Formula	System	Functional	Remark	Binding energy Eb of the zirconium 3d5/2 level with respect to the vacuum level of the surface without adsorbates (calibrated to one measured line) [eV]
(-111)-oriented monoclinic ZrO₂ after surface hydroxylation (4.5 × 10¹⁴ OH/cm² in bridging sites)	surface Zr atom (bonded to 6 O, and to C of the adsorbate; 1.6 Å below the adsorbate-free surface's top heavy atom) beside intact adsorbed hexafluorobutadiene, coverage 0.75 × 10¹⁴ cm⁻²	PBEsol ΔSCF on r2SCAN+rVV10 geometries	its lab check passed, but had no case like this; its calibration, in a metal, may not carry over; less sure for a transition metal in a compound	185.35